Computed values

cubic copper (space group Fm-3m), Fe_Cu / PBEsol + defect scattering theory / dρ_0/dc (c → 0): 7.86 μΩ cm per at.%
cubic lithium aluminide (space group Fd-3m), Va_Al / r²SCAN + defect scattering theory (remark: not checked against measurements; may not be converged with the cell's size; a host atom left its site as it relaxed) / dρ_0/dc (c → 0): 111 μΩ cm per at.%
cubic ruthenium monosilicide (space group Pm-3m), Ru_Si / r²SCAN + defect scattering theory (remark: not checked against measurements) / dρ_0/dc (c → 0): 26.0 μΩ cm per at.%
hexagonal Al3Zr4 (space group P6/mmm), Va_Al / RPBE + defect scattering theory (remark: not checked against measurements) / Tr(Δρ0)/(3c) (c → 0): 17.5 μΩ cm per at.%